r2SCAN+rVV10 gives w-BN with a 180° domain wall on (10-10) (zigzag polarity-inversion boundary (IDB*), -2% strain along both axes perpendicular to the polar axis) a mean B bond length inside a domain of 1.544 Å, a mean bond length d<sub>av</sub> of B in the domain-wall layer of 1.539 Å and an average bond distance around B in the transition state of domain-wall migration of 1.524 Å.